1. Ta2Ge (I4/mcm), (101) surface, 10.0 Å film: DFT (PBEsol) work function 4.1 eV
2. Sr2PdGa3 (P-6m2): MGGAC density of states within about 0.4 eV of the Fermi level 0.550 states/eV per atom
3. AlAg2 (P4/nmm, tetragonal): hybrid DFT (HSE06) theoretical band gap 0.0 eV
4. In5GaP4Sb2 (Pm), Pb substituting for In (site 1 of 5), 1 in 10: hybrid DFT (HSE06) theoretical gap between filled and empty levels 0.000 eV
5. AgPd5Se (P4/mmm, tetragonal): DFT-LDA density of states within about 0.4 eV of the Fermi level 0.580 states/eV per atom
6. BN (P-6m2, hexagonal), neutral boron vacancy (V(B)) (site 2 of 2), in the boron-rich limit, using a cell of 48 atoms: r²SCAN+rVV10 formation energy 10.4 eV
7. Zn4HgS3Te2 (R3m, rhombohedral), (11-20) slab, film thickness 6.1 Å: HSE12 electron affinity 3.5 eV
8. CrBaO4 (Pnma, orthorhombic), (100) slab, film thickness 9.0 Å: hybrid DFT (HSE06) mean distance to the nearest neighbour 1.795 Å, distance between the film's outermost nuclei 7.292 Å, shortest distance between two atoms 1.598 Å
9. Sn2Ga3PtCa3 (P31m, trigonal), neutral tin vacancy (V(Sn)), 27-atom host supercell, chemical potentials taken from the elemental phases: optB88-vdW (remark: doubtful: it includes the strain energy of another functional's geometry) formation energy 0.8 eV
10. Ag3NO3Se (R3c, rhombohedral), antimony-on-selenium substitution (Sb(Se)), site fraction 1/4: DFT (r2SCAN) net spin moment of the cell 0.998 μB, largest spin moment on one atom 0.104 μB
11. ZnMgBa2Ge2 (C2/m, monoclinic): SevenNet-0 (machine-learned potential) formation energy -0.5 eV/atom
12. Ga2Zn3Sr (P6/mmm, hexagonal), neutral zinc vacancy (V(Zn)), periodic cell with 36 atoms: hybrid DFT (HSE06) density of states within about 0.4 eV of the Fermi level 0.281 states/eV per atom
13. CaCu2O3 (Pmmn): SevenNet-0 (machine-learned potential) volume 13 Å³/atom
14. In3B3P5As (P3m1, trigonal), germanium-on-indium substitution (Ge(In)) (site 2 of 3), site fraction 1/9: DFT (PBEsol) density of states within about 0.4 eV of the Fermi level 0.221 states/eV per atom
15. SnCu8 (I4/mmm, tetragonal): DFT (r2SCAN) formation energy 0.0 eV/atom
16. HfTiCN (P4mm, tetragonal), vanadium-on-titanium substitution (next to 5 C and 1 N), site fraction 1/12: OFR2 density of states within about 0.4 eV of the Fermi level 0.305 states/eV per atom
17. NiZr2AsP (P63/mmc, hexagonal), (11-20) slab, film thickness 7.6 Å: DFT (PBEsol) work function 4.1 eV
18. Ag10AuPt (Cm, monoclinic): EAM (force field) shear modulus (Hill average) 33.98 GPa, Young's modulus (Hill average) 92.15 GPa, highest zone-centre vibration of the computed cell 186.0 cm⁻¹, energy of mixing from AuAg5 and PtAg5 in the Amm2 structure 12.30 meV/atom, Poisson's ratio (Hill average) 0.356, longitudinal speed of sound in a polycrystal 3.537 km/s
19. InBa2Te4 (P21/m, monoclinic), neutral indium-on-tellurium antisite defect (In(Te)) (site 2 of 3), periodic cell with 28 atoms: hybrid DFT (HSE06) (remark: doubtful) density of states within about 0.4 eV of the Fermi level 0.128 states/eV per atom
20. Ca2CuAgTe2F2 (P-4m2): SOGGA electron effective mass 0.21 m_e
21. Zn4NiRh3 (P4/mmm, tetragonal), gallium-on-zinc substitution (Ga(Zn)) (14-fold site), 25% Ga doping: HISS density of states within about 0.4 eV of the Fermi level 0.248 states/eV per atom
22. W3PN2 (P-62c): SevenNet-l3i5 (machine-learned potential) volume 12 Å³/atom
23. Pt5Mo (Cmmm, orthorhombic), (010) slab, film thickness 11.8 Å: DFT (r2SCAN) density of states within about 0.2 eV of the Fermi level 1.214 states/eV per atom
24. Cs3F2Cl (P-3m1), (10-10) surface, 7.6 Å film: r²SCAN+rVV10 theoretical smallest direct gap 5.017 eV